crystal, space group, method, volume per atom [Å³/atom]
Ti8Bi2Te, C2/m, r2SCAN, 18.8
Ti4PdAu, P4/mmm, r2SCAN, 16.5
HfMnGe, P-62m, r2SCAN, 16.6
La2AlSi3, Imm2, r2SCAN, 22.4
Rb2NbI5Br, I4mm, r2SCAN+rVV10, 39.5
K3Mg2SbO6, C2/m, r2SCAN, 13.0
AgCdF6, P-1, r2SCAN, 14.1
MgRuIn2, Cmcm, r2SCAN, 19.6